First-principles data

| Formula | Space group | Case | Theory | Remark | Result |
|---|---|---|---|---|---|
| ZrN | Fm-3m | migration of the Cl interstitial, at rest Cl takes a site of N and pushes that atom out, at the highest saddle for diffusion in three dimensions, Cl next to 4 Zr and 4 N, host N displaced off the lattice sites | r²SCAN | - | lower Cl vibrational frequency ħω normal to the jump path in a rigid host lattice 60 meV; energy ħω of the higher of the two Cl modes transverse to the diffusion path (frozen lattice) 60 meV |
| amorphous Si<sub>3</sub>N<sub>4</sub> film surface with NH<sub>2</sub> and NH site densities of 4.3 and 4.3 nm⁻², respectively | - | reaction [C4H7O2]* + Ru(tmm)(CO)3 → [C4H7O2]Ru(tmm)(CO)2* + CO (Ru(tmm)(CO)3 = tricarbonyl(trimethylenemethane)ruthenium) at a full inhibitor layer of butanoic acid (bound by nPrCOOH + NH2* → C4H7O2* + NH3; 4.3 per nm²), less one molecule per cell,, 1.16 nm² cell | rev-vdW-DF2//r²SCAN+rVV10 | not checked against measurements; its edge-sharing tetrahedra may be unusually reactive; one patch of a glass that a learned potential made; the slab has a lower form | reaction energy to the adsorbed products, relative to the separated reactants 1.41 eV; reaction energy between isolated reactants and isolated products 1.41 eV |
| monoclinic HfO2(010) between TiN(001) electrodes | - | O atom (bonded to 1 Hf at 1.93 Å, 1 Ti at 2.00 Å and 1 La at 2.18 Å; bonded to the added La; 1.9 Å into the monoclinic HfO2(010) from the electrode's outer plane) at La on Hf's site (2.8 Å into the monoclinic HfO2(010) from the electrode's outer plane) in a stack | r²SCAN | one small model of the interface; the stack has a lower, rebuilt form | ground-state Bader charge of O -1.28 e; core-hole-induced increase in on-site electron occupation for bands within about 1 eV of E<sub>F</sub> -0.01 |
| In–O bond cleavage by F⁻ in the indium silicate cluster model In(OH)<sub>2</sub>(H<sub>2</sub>O)-OSi(OH)<sub>3</sub> in aqueous solution | - | 3 further explicit waters, etchant at 1 mol/L, a path on which the metal first binds the new group | ωB97M-V/C-PCM//B3LYP-D4 | this method missed its lab check; the metal has fewer neighbors than in many solids, so may react far more easily than its film; the metal may hold too few waters; ωB97M-V's barriers on metals are below measured ones; forms with a further bridge, which can be much lower, were left out | maximum Gibbs energy rise from the reactants or any minimum to a later transition state at 25 °C 34.2 kJ/mol; log10 of the pseudo-first-order Eyring rate constant per bond in s⁻¹ at 25 °C and 1 mol/L etchant 6.8 |